Simulation summary

w-Zn0.67Mg0.33O with 12.5% La and 6.25% compensating vacancies on the cation sublattice, zero external stress, random alloy modelled by one Zn23Mg16La6O48 SQS | HSE06 (remark: not checked against measurements) | static relative permittivity εr normal to c at constant strain: 9.69 | static dielectric tensor component ε33 at fixed strain: 11.88
hexagonal gallium(III) nitride, Si-vacancy pair (Si_{Ga}–v_{N}), N↑ − N↓ equivalent to 0 μB at q = +2 and 1 μB at q = +1 | HSE06 (remark: the pair isn't bound at some charges; such barriers missed their lab check, and real ones can be far lower) | ΔEb for electron capture, q = +2 (classical, from potential energy curves along the configuration coordinate): 0.03 eV | Marcus barrier for conduction-band electron capture by the +2 charge state: 0.02 eV | classical hole capture barrier at charge +1 from the configuration coordinate diagram: 1.19 eV | activation barrier for capture of a hole at charge +1, Marcus model: 1.01 eV
pristine Ru(0001), reaction [CH3O3S]* + Ru(tmm)(CO)3 → [CH3O3S]Ru(tmm)(CO)2* + CO (Ru(tmm)(CO)3 = tricarbonyl(trimethylenemethane)ruthenium) at a full inhibitor layer of methanesulfonic acid (bound by MeSO3H → CH3SO3* + ½ H2; 5.7 per nm²), A = 1.57 nm², P = 10 Pa | transition-state theory on optB88-vdW//r²SCAN+rVV10 (remark: not checked against measurements; an unconfirmed saddle; with estimated vibrations) | activation energy of the reaction from the adsorbed state, from the local Arrhenius slope at 250 °C: 1.43 eV | log10[k(250 °C)/s⁻¹] for the adsorbed precursor state reacting: -1.4 | lg of the reactive collision probability at the surface at 250 °C: -15.0
cobalt aluminide (Pm-3m, #221), one O atom captured by the Co monovacancy | r²SCAN+rVV10 on rescaled r²SCAN geometries (remark: not checked against measurements; run without spin, though r2SCAN would give the crystal moments) | log₁₀ cv for 50% O trapping at 100 °C (cv in vacancies per host atom): -29.6 | log₁₀ cv for 50% O trapping at 400 °C (cv in vacancies per host atom): -16.5 | log₁₀ cv for 50% O trapping at 800 °C (cv in vacancies per host atom): -10.4
zinc-blende gallium(III) arsenide, Ga-site Re (Re_{Ga}), electrically neutral | PBEsol (partly with r²SCAN force constants) + T-matrix and Boltzmann transport (remark: the same calculation in r2SCAN missed its lab check; from a small supercell, whose images affect the defect strongly) | lattice thermal conductivity κL (300 K, 1e17 defects/cm³): 35.9 W m-1 K-1 | lattice thermal conductivity at 300 K for a defect concentration of 1 × 10¹⁸ cm⁻³: 35.7 W m-1 K-1 | phonon contribution to the thermal conductivity at 300 K with 1 × 10¹⁹ defects per cm³: 33.5 W m-1 K-1 | phonon thermal conductivity at 300 K and a defect density of 1 × 10²⁰ cm⁻³: 23.9 W m-1 K-1 | lattice thermal conductivity at 300 K for a defect concentration of 1 × 10²¹ cm⁻³: 10.6 W m-1 K-1
α-cristobalite SiO2(101) with 4.9 single silanols per nm², surface O atom (bonded to Si, and to Hf of the adsorbate; 0.3 Å below the adsorbate-free surface's top heavy atom) beside the adsorbed product of the step O-Hf(C5H5)(NMe2)2* + H2O2 → O-Hf(C5H5)(NMe2)(OOH)* + HNMe2 (earlier: HfCp(NMe2)3 binds at O-H and loses NMe2 as HNMe2), coverage 0.61 per nm² | PBEsol ΔSCF on r²SCAN+rVV10 geometries (remark: its lab check passed, but had no case like this; the product may have lower forms) | binding energy Eb of the oxygen 1s level with respect to the vacuum level of the surface without adsorbates (calibrated to one measured line): 536.46 eV | O 1s chemical shift referenced to the substrate's own O 1s line: -1.48 eV
gas-phase silylation Ir(EtCp)(cod) + SiH4 → Ir(SiH3)(cod) + EtCpH, EtCpH: 1-ethylcyclopentadiene, cod: 1,5-cyclooctadiene | ωB97X-D3(BJ) | length of the reacting Ir–C bond in the first reactant: 2.21 Å | Mayer bond order of the reacting Ir-C bond in the first reactant: 1.95 | Hirshfeld atomic charge on iridium in reactant 1: 0.19 e | reacting H-Si bond distance in reactant 2: 1.48 Å | Mayer's bond order for the reacting hydrogen-silicon bond in the second-listed reactant: 0.96
fourth intermediate in the aqueous cleavage of the Si-N bond of Si(NH2)F2-NH2 (a cluster model of silicon nitride) by F⁻, 3 further explicit waters, etchant at 1 mol/L, associative path; at this point: adduct | B3LYP-D4/C-PCM | Si-N bond distance (bond to the leaving group): 2.001 Å | new Si–O bond length: 1.760 Å | bond angle between the newly attached and departing groups: 90 °
sphalerite-structure AlN:(Ca,Hf) with 4.17 at.% Ca and 4.17 at.% Hf relative to all cations, zero external stress, random alloy modelled by one Al44Ca2Hf2N48 SQS | r²SCAN+rVV10 (remark: not checked against measurements) | unit-cell dimension a: 4.424 Å
the reaction CuCl* → Cu* + Cl* on Al-terminated θ-CuAl2(001) precovered with 15.7 Al per nm², 1.46 nm² cell | rev-vdW-DF2 (remark: the surface itself rearranges) | Cu–Cl distance in the transition state, breaking bond: 2.92 Å | magnitude of the imaginary frequency at the transition state in the rigid-slab approximation: 42 1/cm | q_ads(TS), net Bader charge: -2.24 e | ZPE correction to the forward barrier: 0.00 eV
In-Ga-O in the amorphous phase (In:Ga at. ratio 3:1), In atom (bonded to 5 O and 1 H; to 6 O without the defect; 2.05 Å from the defect) at interstitial H (charge -1; as H on metal; nearest metals In at 1.8 Å, In at 2.0 Å, Ga at 3.3 Å, Ga at 3.4 Å and Ga at 3.5 Å) | LAK on r²SCAN geometries (remark: such values missed their lab check, which had only other elements; a learned potential made the glass; usually not the lowest form at this charge; includes a lasting rearrangement of the glass) | ¹¹⁵In nuclear quadrupole coupling constant (C_Q): -131 MHz
isolated Ga⁰–As⁰ atom pair, lowest-lying state found, measured from the free-atom dissociation limit | scalar-relativistic Hartree-Fock (remark: not checked against measurements) | pair interaction energy at an interatomic distance of 0.6 Å: 902.5 eV | pair interaction energy at an interatomic distance of 0.7 Å: 532.6 eV | pair interaction energy at an interatomic distance of 0.8 Å: 301.1 eV | pair interaction energy at an interatomic distance of 0.9 Å: 174.3 eV | pair interaction energy at an interatomic distance of 1 Å: 105.5 eV | pair interaction energy at an interatomic distance of 1.1 Å: 66.37 eV
GaMe3 adsorbed on hydroxylated β-Ga2O3(010), with 5.8 terminal OH and 5.8 bridging OH per nm², not dissociated, surface concentration 0.73E14 cm-2 | r²SCAN+rVV10 | shortest Ga-O bond length between adsorbate and surface: 2.12 Å | largest Δd(Ga-C) on adsorption: 0.032 Å
HCl/NiSi(010), clean surface, Pnma setting (b shortest), coverage 0.89 per nm², reacted: split into Cl (on Si) and H (on Si), 1 Cl-H bond opened | r²SCAN+rVV10 (remark: not checked against measurements; the thin slab distorts; the surface is metastable, as it has a lower form; other products may be lower) | energy change on reactive adsorption of the gas-phase molecule (negative if exothermic): -2.29 eV
substitutional H on an O site (H_O) in low-density amorphous InGaZnO4 (4.75 g/cm³), mean over sites, EF = E_CBM, vs. ½O2 and ½H2 | r2SCAN (remark: a learned potential made the glass; not checked against measurements; some of its traps are shallow in r2SCAN, and may ionise in a larger cell) | formation energy in charge state -1: 4.30 eV
diamond (carbon), substitutional La (La_{C}), defects of charge -1 at 1×10²⁰ cm⁻³, 300 K, single-mode relaxation time approximation, no scattering by free electrons or holes | PBEsol (partly with r²SCAN force constants) + T-matrix and Boltzmann transport (remark: the same calculation in r2SCAN missed its lab check on dopants that give free carriers; from a small supercell, whose images affect the defect strongly) | ν at 50% cumulative κL: 12 THz | phonon MFP Λ at κ_cum/κL = 50%: 130 nm